At the EAM (force field) level, Ni₂Fe₂Co₂Pd (space group Pm) shows a K0 of 155 GPa.

According to DFT-r2SCAN, a (110) slab of Sn₂GeSi₂ (space group C2/m) (8.2 Å layer with hydrogen surface passivation) has an ionization potential of 4.92 eV.

At the r2SCAN+rVV10 level, Ti₂Ni₁₂AlGa (space group I4/mmm) shows an average DOS within approximately ±0.4 eV of the Fermi level of 0.731 states/eV per atom and a mixing energy relative to TiNi₆Ga and TiNi₆Al in the P4/mmm structure of 0.842 meV atom⁻¹.

At the DFT-HSE06 level, a neutral vacancy on the Sb sublattice (V_{Sb}) (site 6 of 8) in In₅Al₃Sb₈ (space group Cm) (pure-element reservoirs, 48-atom supercell) (remark: doubtful: it includes the strain energy of another functional's geometry) shows a defect formation enthalpy ΔHf of 2.92 eV.

According to DFT-HSE06, a neutral Si-on-Mg antisite in MgNiSi (space group I4/mmm) (30-atom cell) has an average DOS within approximately ±0.4 eV of the Fermi level of 0.299 states/eV per atom.

According to DFT-HSE06, a (010) slab of Nb₂W₂Mo (space group Fmm2) (thickness t = 9.0 Å) has a work function φ of 4.70 eV.

At the DFT-r2SCAN level, the (001) surface of Au2Ag3In2 (space group C2/m) (13.1 Å film) shows an avg. NN distance rNN of 2.893 Å, a film thickness (nucleus to nucleus) of 12.32 Å and a minimum interatomic distance of 2.874 Å.

At the DFT-r2SCAN level, CaNiCu₄ (space group P6̄m2) shows an average DOS within approximately ±0.4 eV of the Fermi level of 0.354 states/eV per atom.

According to OFR2, Pd incorporated on the Ta sublattice (Pd_{Ta}) (7-fold site) in Ta₃B₄ (space group Immm) (1-in-15 replacement) (remark: doubtful: it includes the strain energy of another functional's geometry) has a substitution energy of 2.35 eV.

At the DFT-PBEsol level, a (100) slab of TaCo₄Al₃ (space group I4/mmm) (thickness t = 4.1 Å) shows a work function φ of 4.85 eV.

At the mBEEF level, Ca4Ir2PdPtN4 (space group Fmmm) (remark: doubtful: it includes the strain energy of another functional's geometry) shows an enthalpy of formation of -0.66 eV atom⁻¹.

According to DFT-r2SCAN, BaSr2Lu4O9 (space group R32) has an atomic volume of 15.7 Å³/atom.

At the DFT-r2SCAN level, a (112̄0) slab of InGa₃N₂As₂ (space group R3m) (thickness t = 9.1 Å) shows an ionization potential of 4.79 eV.

At the DFT-PBEsol level, Ta₂Rh₂In (space group I4/mmm) shows an enthalpy of formation of -0.41 eV atom⁻¹.

At the vdW-DF-cx level, a (112̄0) slab of AlBN₂ (space group R3m) (thickness t = 5.7 Å) shows an electron affinity of 2.67 eV.

According to DFT-r2SCAN, a (010) slab of La₂PdGe₂ (space group C2/m) (thickness t = 8.8 Å) has an avg. NN distance rNN of 2.710 Å, a film thickness (nucleus to nucleus) of 6.888 Å and a minimum interatomic distance of 2.472 Å.

At the DFT-HSE06 level, neutral He in an interstitial position (Heᵢ) in KHO (space group P2₁/c) (pure-element reservoirs, 24-atom supercell) shows a defect formation enthalpy ΔHf of 0.52 eV.

According to PET-OMat-S (machine-learned potential), a (101̄0) slab of Sc₂Ni₃Zn (space group P6₃/mmc) (thickness t = 4.3 Å) has a specific surface energy of 1.55 J m-2.

According to OFR2, TaMo2 (space group Fd-3m) (remark: doubtful: it includes the strain energy of another functional's geometry) has an enthalpy of formation of 0.06 eV atom⁻¹.

At the DFT-PBEsol level, Au6CuIn2 (space group P42/mnm) shows a minimum optical phonon frequency ω_min at the Γ point (imaginary modes negative) of 40.94 cm⁻¹.

At the DFT-r2SCAN level, S substituting for N in Hf6NO (space group P-31c) (1 in 4) (remark: doubtful) shows a substitution energy of 1.65 eV.

According to DFT-r2SCAN, Lu₄Rh₇Ge₆ (space group Im3̄m) has an average DOS within approximately ±0.4 eV of the Fermi level of 0.382 states/eV per atom.

At the MS-B86bl level, Pd incorporated on the Ta sublattice (Pd_{Ta}) in wolframite InTaO₄ (1-in-4 replacement) shows a cell spin magnetic moment of 1 μB and a maximum atom-resolved spin moment of 0.266 μB.

At the DFT-PBEsol level, CdHgAs₄ (space group F222) shows an atomic volume of 25.0 Å³/atom.